With r²SCAN+rVV10, we obtain for the reaction HCOOH → O2CH* + H* (by O-H scission, opening one of the surface's Si-O bonds) on methylated a-SiO$_2$ representing SiOCH, with surface densities of 2.8 nm⁻² for Si-CH$_3$ and 1.4 nm⁻² for OH (slab cell with a surface area of 1.45 nm²) (remark: one patch of a glass that a learned potential made; the slab may have a lower form) a Bader charge of the reacting Si atom at the transition state of 3.21 e and a Bader charge of the reacting H atom at the transition state of 0.65 e.